First-principles data

At the DFT-HSE06 level, Li4MnSi2S7 (Cc) shows a calculated Eg^dir of 4.19 eV.

At the r2SCAN shifted to the HSE06 gap level, Dy2 Hf2 Mo7 O28 (C2/c) shows a refractive index at 13° from [001] at a wavelength of 589 nm of 1.97, a real part of the refractive index for E ∥ b at 589 nm of 1.98 and a refractive index for 589 nm light polarised at an angle of 10° to the a-axis of 1.99.

According to DFT-r2SCAN, Nb1 Rh1 Ru1 Sn1 (I-4m2) has an unscreened plasma frequency of 2.64 eV, an rms Fermi velocity ⟨v_F²⟩^(1/2) of 3.44 ×10⁵ m/s, a figure of merit ρ0λ of 28.4 ×10⁻¹⁶ Ω m², a lowest plasma frequency ωp of 1.99 eV, a maximum plasma frequency of 3.61 eV and a ρλ product along the best axis of 17.0 ×10⁻¹⁶ Ω m².

At the r2SCAN+rVV10 level, Sc2 Te6 Tl3 Y1 (C2/m) shows an occupation n_5s per Te atom of 1.7, an occupied Te 5s band centre relative to the VBM of -11.56 eV, an occupation n_5p per Te atom of 4.6 and an occupied Te 5p band centre relative to the VBM of -3.04 eV.

According to DFT-r2SCAN, Y4MgCo (F-43m) has an avg. Bader charge (Y) of 0.96 e and an avg. Bader charge (Co) of -2.57 e.

According to DFT-r2SCAN, NdAg2In (Fm-3m) has an unscreened free-electron (Drude) plasma energy of 4.47 eV, a lowest plasmon energy of 11.64 eV, an absorptance averaged over the solar spectrum in the opaque limit of 45 %, a visible light transmission (VLT) through a 10 nm film of 25 % and an interband ε2 averaged over 800–2500 nm of 23.

According to DFT-r2SCAN, Ag2 Bi1 Mg2 (P4/mbm) has an unscreened plasma frequency of 6.92 eV, an rms Fermi velocity ⟨v_F²⟩^(1/2) of 9.81 ×10⁵ m/s, a figure of merit ρ0λ of 10.9 ×10⁻¹⁶ Ω m², a lowest plasma frequency ωp of 6.55 eV, a maximum plasma frequency of 7.61 eV and a ρλ product along the best axis of 9.61 ×10⁻¹⁶ Ω m².

At the r2SCAN+U level, Cu4O(AsO4)2 (Pnma) shows a dNN(As–O) of 1.64 Å and a dNN(Cu–O) of 1.86 Å.

At the DFT-r2SCAN level, La2TiZnSb2O2 (P-4m2) shows a shear modulus of elasticity of 34.3 GPa, an E of 88.3 GPa, a Poisson's ratio of 0.29, a density ρ of 6.37 g/cm3, a bulk modulus of 68.0 GPa and an elastic anisotropy index Aᵁ of 0.26.

At the r2SCAN+rVV10 level, Ag1 Se4 Tl2 V1 (Fddd) shows an electric field gradient Vzz at Tl of -4.09 ×10²¹ V/m², an EFG asymmetry parameter η at the Tl site of 0.60, an electric field gradient Vzz at Ag of -4.82 ×10²¹ V/m², an EFG asymmetry parameter η at the Ag site of 0.37, an electric field gradient Vzz at V of 2.53 ×10²¹ V/m² and an EFG asymmetry parameter η at the V site of 0.33.

At the DFT-r2SCAN level, Ir1 Ni5 (P-62m) shows an unscreened free-electron (Drude) plasma energy of 4.67 eV, an unscreened plasma energy (minimum over polarisation directions) of 4.33 eV, a negative of the ratio of the real to the imaginary part of the permittivity at 633 nm of 0.42, an absorptance averaged over the solar spectrum in the opaque limit of 29 %, a visible light transmission (VLT) through a 10 nm film of 15 % and a width of the hyperbolic frequency range of 0.00 eV.

At the r2SCAN+rVV10 level, ordered Mg₀.₅Cd₀.₅Se (Pc) shows a dNN(Mg–Se) of 2.56 Å and a dNN(Cd–Se) of 2.64 Å.